Calculated properties

formula, space group, case, theory, remark, result
InAl2AsSb2, Imm2, -, PBEsol, -, calculated band gap 0.72 eV
ZrSnS2Se2, Pmn21, "sheet, 1 layer", HISS, -, calculated smallest direct gap 1.849 eV
LaIr2B2C, I4/mmm, "(100) surface, 5.8 Å film", r2SCAN+SOC, -, work function 4.16 eV
InGaP2, P1, "silicon atom occupying a gallium lattice site (SiGa) (site 2 of 2), 1 in 8", HSE06, doubtful: it includes the strain energy of another functional's geometry, substitution energy 1.83 eV